{"formula": "Co2MoVSi2(100) surface", "sg": "Pmn21, #31", "case": "thickness t = 3.5 Å", "xc": "LDA", "electron work function [eV]": 4.92}
{"formula": "CuO (cupric oxide)", "sg": "P42/mmc, #131", "case": "(101) face, thickness t = 7.6 Å", "lab value": "CuO (C2/c): work function 5.34 eV (photoelectric threshold of semiconductor, surface possibly not fully clean)", "xc": "PBE+D3(BJ)", "electron work function [eV]": 4.93}
{"formula": "rock-salt scandium monocarbide(001) surface", "case": "thickness t = 4.6 Å", "xc": "PBEsol", "electron work function [eV]": 4.56}
{"formula": "PbGaY(10-10) surface", "sg": "P-62m, #189", "case": "thickness t = 19.9 Å", "xc": "LDA", "electron work function [eV]": 3.37}
{"formula": "MnP-type CrP", "sg": "Pnma", "case": "(001) surface, 8.9 Å film", "xc": "PBE", "remark": "doubtful", "electron work function [eV]": 4.95}
{"formula": "Hf3CN2", "sg": "P-3m1", "case": "(10-10) surface, 5.6 Å film", "xc": "PBEsol", "electron work function [eV]": 4.14}
{"formula": "WSiGe(010) surface", "sg": "Cmmm, #65", "case": "thickness t = 8.0 Å", "xc": "PBE", "electron work function [eV]": 4.43}
{"formula": "TiZrSi2(100) surface", "sg": "Pmn21, #31", "case": "thickness t = 5.6 Å", "xc": "PBE", "electron work function [eV]": 3.87}